{"compound": "Si vacancy plus 3 H near the interface of SiO₂ on Si₀.₇₅Ge₀.₂₅(001) pseudomorphic to Si", "system": "3.5 angstroms inside the Si₀.₇₅Ge₀.₂₅ from interface 1", "method": "HSE06", "remark": "one site in one model; a nearby site is lower; a lower state of another sort isn't counted; not checked against measurements", "binding energy (positive if bound) relative to 3 separate atoms of interstitial H 8.3 Å into the Si0.75Ge0.25 (Fermi level at the CBM of Si0.75Ge0.25) [eV]": 5.24}